According to r2SCAN, the 99Ru Mössbauer spectrum of WRu4Ga3 (space group R-3m) has a mean isomer shift against Ru metal of -0.47 mm/s.
According to r2SCAN, the 99Ru Mössbauer spectrum of MoRu3 (space group Pmmn) has a mean isomer shift against Ru metal of 0.06 mm/s.
According to r2SCAN, 99Ru Mössbauer spectroscopy of P1 Ru5 Ta2 (space group Pbam) has a mean isomer shift against Ru metal of -0.18 mm/s.
According to r2SCAN, 99Ru Mössbauer spectroscopy of Dy2 Ga9 Ru3 (space group Cmcm) has a mean isomer shift against Ru metal of -0.44 mm/s.
According to r2SCAN, the 99Ru Mössbauer spectrum of Sr6Ru3O14 (space group P3) has a mean isomer shift against Ru metal of 0.18 mm/s.
According to r2SCAN, 99Ru Mössbauer spectroscopy of Ru4 Si12 Y3 (space group Cmce) has a mean isomer shift against Ru metal of -0.28 mm/s.
At the r2SCAN level, 99Ru Mössbauer spectroscopy of Pd1 Ru3 Y4 (space group P4/mmm) shows a mean isomer shift against Ru metal of -0.17 mm/s.
At the r2SCAN level, the 99Ru Mössbauer spectrum of WRu6Al5 (space group Cmmm) shows a mean isomer shift against Ru metal of -0.34 mm/s.
According to r2SCAN, the 99Ru Mössbauer spectrum of Ta3VRu4 (space group Pmmm) has a mean isomer shift against Ru metal of -0.01 mm/s.
At the r2SCAN level, the 99Ru Mössbauer spectrum of MnRu2 (space group C2/m) shows a mean isomer shift against Ru metal of 0.03 mm/s.
According to r2SCAN+rVV10, 99Ru Mössbauer spectroscopy of Nb1 Ru1 Te4 (space group Pmn21) has a mean isomer shift against Ru metal of -0.50 mm/s.
According to r2SCAN, 99Ru Mössbauer spectroscopy of B2 Ru5 Zr3 (space group P4/mbm) has a mean isomer shift against Ru metal of -0.16 mm/s.
At the r2SCAN level, 99Ru Mössbauer spectroscopy of Ag1 Ru3 Y4 (space group P4/mmm) shows a mean isomer shift against Ru metal of -0.13 mm/s.
At the r2SCAN level, 99Ru Mössbauer spectroscopy of Ru4 Sc1 Zr5 (space group P4/mmm) shows a mean isomer shift against Ru metal of -0.03 mm/s.
According to r2SCAN, 99Ru Mössbauer spectroscopy of Nb2 Ru5 V1 (space group Pbam) has a mean isomer shift against Ru metal of -0.02 mm/s.
According to r2SCAN, 99Ru Mössbauer spectroscopy of B2 Ga3 Ru4 (space group P4/mmm) has a mean isomer shift against Ru metal of -0.50 mm/s.
At the r2SCAN level, the 99Ru Mössbauer spectrum of VRu2Ir (space group P1) shows a mean isomer shift against Ru metal of 0.01 mm/s.
At the r2SCAN level, the 99Ru Mössbauer spectrum of Ru2Ge (space group Pnma) shows a mean isomer shift against Ru metal of -0.45 mm/s.
At the r2SCAN level, 99Ru Mössbauer spectroscopy of Al4 Au1 Ru3 (space group Pmmm) shows a mean isomer shift against Ru metal of -0.49 mm/s.
According to r2SCAN+rVV10, 99Ru Mössbauer spectroscopy of Ru3(CO)6Cl6·8H2O (space group P-1) has a mean isomer shift against Ru metal of -0.40 mm/s.
At the r2SCAN level, the 99Ru Mössbauer spectrum of TiRu7O16 (space group Immm) shows a mean isomer shift against Ru metal of -0.24 mm/s.
At the r2SCAN level, the 99Ru Mössbauer spectrum of Ta4WRu3 (space group I4/mmm) shows a mean isomer shift against Ru metal of -0.03 mm/s.
At the r2SCAN level, 99Ru Mössbauer spectroscopy of Cr1 Ga4 Ru5 (space group P4/mmm) shows a mean isomer shift against Ru metal of -0.46 mm/s.
According to r2SCAN, 99Ru Mössbauer spectroscopy of B2 Mo1 Ru5 Zr2 (space group P4/mbm) has a mean isomer shift against Ru metal of -0.10 mm/s.